DFT results

We ran r²SCAN on K2Ag2PbF6 (C2/m) and found that its distance to the next valence band is 0.23 eV.
We ran r²SCAN on Pt5CdGe (P4/mmm) and found that its width of hyperbolic range is 0.00 eV and its mean interband ε2 from 800 to 2500 nm is 39.
We ran r²SCAN on B3H12KZn (R3, No. 146) and found that its mean Bader basin volume (K) is 22.5 Å³, its mean Bader basin volume (Zn) is 12.7 Å³, its mean Bader basin volume (B) is 4.0 Å³ and its mean Bader basin volume (H) is 11.2 Å³.
When BiK2Te4Y (P2/m, No. 10) is calculated with r2SCAN with spin–orbit coupling, the valence spin splitting is 0.00 meV, the valence spin splitting coefficient α is 0.00 eV Å, the conduction spin splitting is 0.00 meV and the conduction spin splitting coefficient α is 0.00 eV Å.